DFT results

compound & symmetry & system & method & result \\
\hline
orthorhombic MgRuGa & Amm2 & (100) face, 14.7 Å thick film & r2SCAN & computed band gap 0.00 eV \\
LuVO3 & Pnma & (100) surface, 8.3 Å film & PBEsol & vacuum work function 3.51 eV \\
tetragonal Ce2NiGa10 & I4/mmm & neutral C interstitial defect (C_{i}), 26-atom simulation cell, with respect to the elemental phases & PET-OMat-S (machine-learned potential) & E_f 2.15 eV \\
trigonal Zr8Ga4CN3 & P-3m1 & - & r²SCAN+rVV10 & DOS within ~0.4 eV of E_F 0.329 states/eV per atom \\
Sn2MnTe4 & C2/m & (100) surface, 13.5 Å film & HSEsol & vacuum work function 4.80 eV \\
monoclinic Sn5Ge3Si4 & Pm & Ga on the Si site (Ga_{Si}) (next to 2 Ge and 2 Si), substituted fraction x = 1/8 & PBEsol & energy of substitution -0.24 eV \\
tetragonal NbVRu2 & P4/mmm & - & PET-MAD-S 1.6 (machine-learned potential) & modulus of rigidity (Hill average) 52.64 GPa; VRH Young's modulus 144.7 GPa; stiffness matrix element C11 332.2 GPa; stiffness matrix element C12 114.6 GPa; stiffness matrix element C13 133.3 GPa; stiffness matrix element C33 293.9 GPa \\
Ca3Mg2Al7 & - & thin film exposing the (100) face, ~14 Å thick, indexed on the ordered crystal's axes, outermost Al replaced by Cd & HSE06 & computed band gap 0.00 eV \\